DFT results

With r2SCAN meta-GGA, we obtain for Cl diffusion along the Σ7 (111) twist grain boundary in fcc Cu (remark: this method missed its lab check) a migration energy of the Cl–vacancy pair on Cu sites along [32̄1̄] of 1.29 eV, a migration energy of the Cl–vacancy pair on Cu sites along [145̄] of 1.29 eV, a barrier to chlorine migration by an interstitial or interstitialcy mechanism along [32̄1̄] of 0.61 eV and a barrier to chlorine migration by an interstitial or interstitialcy mechanism along [145̄] of 0.61 eV.